Computed values

With DFT (LDA), we obtain for Sb substituting for Se (site 5 of 5) in Pt3SSe5 (Cm) (1 in 15) (remark: doubtful: it includes the strain energy of another functional's geometry) a substitution energy of -0.18 eV.
Calculations on P substituting for S (site 3 of 3) in WMo3S3Te5 (P1) (1 in 6) with r2SCAN+rVV10 yield a substitution energy of 1.54 eV.
With DFT-PBE, we obtain for Cl substituting for O (next to 2 Zr) in Ba2ZrTiO6 (P4mm) (1 in 24) a substitution energy of 4.42 eV.
With DFT-r2SCAN, we obtain for palladium at the platinum position in PtHg₄ (Im-3m) (1 out of 5) (remark: doubtful: it includes the strain energy of another functional's geometry) a substitution energy of 0.13 eV.
Calculations on Zn substituting for Al in AlTaO4 (I41md) (1 in 6) with revPBE (remark: doubtful: it includes the strain energy of another functional's geometry) yield a substitution energy of 5.10 eV.
Calculations on niobium at the zirconium position in ZrNi₄Zn (F-43m) (1 out of 4) with SevenNet-l3i5 (machine-learned potential) yield a substitution energy of 1.20 eV.
Calculations on In substituting for Pt (4-fold site) in Pt2HgSe3 (P-3m1) (1 in 12) with DFT (LDA) yield a substitution energy of 0.51 eV.
Calculations on antimony at the silicon position (site 1 of 2) in MgZnSi₂O₆ (R3) (1 out of 8) with PBE+D3 (remark: doubtful: it includes the strain energy of another functional's geometry) yield a substitution energy of 7.13 eV.
Calculations on tungsten at the tantalum position in TaMo (Cmmm) (1 out of 16) with DFT-r2SCAN (remark: doubtful: it includes the strain energy of another functional's geometry) yield a substitution energy of -0.05 eV.
Calculations on P substituting for Se in WMoSeSTe2 (P3m1) (1 in 4) with rev-vdW-DF2 yield a substitution energy of 0.94 eV.
With DFT-r2SCAN, we obtain for boron at the germanium position in BaHgGeSe₄ (Ama2) (1 out of 4) (remark: doubtful: it includes the strain energy of another functional's geometry) a substitution energy of 1.56 eV.
With DFT (LDA), we obtain for sulfur at the nitrogen position in Ti₂AlN (P6₃/mmc) (1 out of 8) (remark: doubtful: it includes the strain energy of another functional's geometry) a substitution energy of 2.92 eV.
With DFT-PBE, we obtain for Pb substituting for Ga in In3GaAs4 (R3m) (1 in 4) a substitution energy of 0.94 eV.
Calculations on aluminum at the tin position in HfSn₂GeO₈ (Immm) (1 out of 4) with DFT-PBE yield a substitution energy of -1.18 eV.
Calculations on Ge substituting for P in B3N2P (P3m1) (1 in 4) with r2SCAN+rVV10 (remark: doubtful: it includes the strain energy of another functional's geometry) yield a substitution energy of 2.34 eV.
Calculations on C substituting for N (site 2 of 2) in beta-Si3N4 (P63/m) (1 in 16) with MACE-MPA-0+D3(BJ) (machine-learned potential) yield a substitution energy of 3.07 eV.
Calculations on gold at the cadmium position (next to 1 S and 3 Se) in Cd₄S₂SeTe (P3m1) (1 out of 16) with MACE-MPA-0+D3(BJ) (machine-learned potential) yield a substitution energy of 1.68 eV.
With revPBE, we obtain for Cl substituting for C in HfZrC2 (R-3m) (1 in 14) (remark: doubtful: it includes the strain energy of another functional's geometry) a substitution energy of 0.55 eV.
With PET-MAD-S 1.6+D3(BJ) (machine-learned potential), we obtain for selenium at the phosphorus position in zincblende AlP (1 out of 27) a substitution energy of -0.40 eV.
With MACE-MPA-0 (machine-learned potential), we obtain for bismuth at the titanium position in a sheet of ZrTiP₂Cl₂ (1 out of 6) a substitution energy of 1.86 eV.
Calculations on fluorine at the oxygen position in Y₂BiO₂ (I4/mmm) (-0.75% biaxial strain in the (001) plane (indexed on the ordered cell), 1 in 10) with SevenNet-0 (machine-learned potential) yield a substitution energy of 0.32 eV.
Calculations on Pb substituting for In (site 1 of 2) in In2Ga3As5 (Cm) (1 in 6) with DFT-PBE (remark: doubtful: it includes the strain energy of another functional's geometry) yield a substitution energy of 1.02 eV.
With TPSS, we obtain for palladium at the copper position in Al₂Cu (P-3m1) (1 out of 9) (remark: doubtful: it includes the strain energy of another functional's geometry) a substitution energy of -1.40 eV.
Calculations on Si substituting for In (site 3 of 4) in In4Se3S (P3m1) (1 in 16) with PBEsol+D3(BJ) (remark: doubtful: it includes the strain energy of another functional's geometry) yield a substitution energy of 1.24 eV.
Calculations on gallium at the tin position in ThCoSn (P-62m) (1 out of 9) with DFT-r2SCAN yield a substitution energy of -0.08 eV.
Calculations on arsenic at the nitrogen position in Ga₃NP₂ (P3m1) (1 out of 4) with DFT-PBEsol yield a substitution energy of -0.80 eV.
Calculations on Mo substituting for Ta in TiTaSi2 (P-6m2) (1 in 9) with PET-OMAD-S (machine-learned potential) (remark: doubtful) yield a substitution energy of 0.19 eV.
Calculations on Cl substituting for O (site 3 of 4) in LaAgHf2O6 (Pmn21) (1 in 24) with DFT-PBEsol (remark: doubtful: it includes the strain energy of another functional's geometry) yield a substitution energy of 4.47 eV.
With DFT-PBEsol, we obtain for Sn substituting for In in tetragonal TlInSe2 (I4/mcm) (1 in 8) a substitution energy of 0.92 eV.
Calculations on a gallium substitutional in Ge (1 out of 32) with DFT-PBEsol (remark: doubtful: it includes the strain energy of another functional's geometry) yield a substitution energy of -0.01 eV.
Calculations on niobium at the titanium position in a sheet of CdTiCl₆ (1 out of 4) with DFT-PBEsol yield a substitution energy of 1.55 eV.
Calculations on cobalt at the silicon position (site 7 of 7) in GeSi₇ (R3m) (1 out of 28) with TPSS (remark: doubtful: it includes the strain energy of another functional's geometry) yield a substitution energy of 1.78 eV.